Formula  Space group  System  Method  Remark  Result
2H-aluminum phosphide  -  -2.4% biaxial strain parallel to (11-20)  DFT (LDA)  -  V/N 19.5 Å³ per atom
rock-salt gallium nitride  No. 225  -  DFT-PBEsol  -  energy difference ΔE with respect to the wurtzite phase 437.2 meV/atom
NaCr2O4  Pnma  -  DFT-r2SCAN  -  maximum spin magnetic moment on a single atom 2.740 Bohr magnetons
Al4TaTi  No. 38  -  PET-MAD-S 1.6 (machine-learned potential)  -  compression modulus 115 GPa
WNbO4  No. 187  +1.5% biaxial strain parallel to (0001)  PBE+D3(BJ)  -  N(E) within ~0.2 eV of E_F 0.426 states/eV per atom; mean biaxial stress (tension positive) 8.774 GPa
tin(IV) bromide (SnBr4)  No. 14  -  DFT (LDA)  doubtful  reciprocal of the direction-averaged inverse hole effective mass 2.173 m₀
InCuAg2  No. 156  -  DFT-PBE  -  N(E) within ~0.2 eV of E_F 0.268 states/eV per atom; average electron speed at the Fermi level 10.39 10⁵ m/s
PbZn2I6  R3m  -  MACE-MPA-0+D3(BJ) (machine-learned potential)  without LO-TO splitting  highest Γ-point phonon frequency 152 cm-1